Calculated properties

GGA-PBE predicts that Y3Sc2InN6 [P3m1] has a formation energy of -1.42 eV per atom.

GGA-PBE gives monoclinic hafnium oxide [P2₁/c] (remark: doubtful: it includes the strain energy of another functional's geometry) a formation energy of -3.53 eV per atom. When HfO2 (P21/c) is measured, the formation enthalpy is -1144 kJ/mol (monoclinic).

GGA-PBE gives AuGaTe2 [R-3m] a formation energy of -0.14 eV per atom.

SevenNet-l3i5 (machine-learned potential) gives NaLiO₂ [P6₃/mmc] a formation energy of -1.08 eV per atom.

GGA-PBE predicts that HfSiCSn [P3m1] has a formation energy of 0.59 eV per atom.

MACE-MPA-0 (machine-learned potential) gives Pd₃Cu₃Sn₂ [R3̄m] a formation energy of -0.27 eV per atom.

r²SCAN gives PbMgSSe [Pmm2] a formation energy of -0.94 eV per atom.

PBE+U predicts that Mn₄TiVO₈ [P1] has a formation energy of -2.37 eV per atom.